Simulation summary

SrMn$_3$P$_3$O$_{12}$ in #74; r2SCAN+U (remark: without LO-TO splitting); highest zone-center phonon 1117 cm⁻¹